Computed values

C12H16N2O3 (P-1)
functional: r2SCAN+rVV10
mean Bader charge on carbon atoms: 0.29 e
mean Bader charge on hydrogen atoms: 0.10 e
mean Bader charge on oxygen atoms: -1.03 e
mean Bader charge on nitrogen atoms: -1.00 e

Ag$_5$In$_6$ (C2/m, #12)
functional: r2SCAN
mean Bader charge on silver atoms: -0.24 e
mean Bader charge on indium atoms: 0.20 e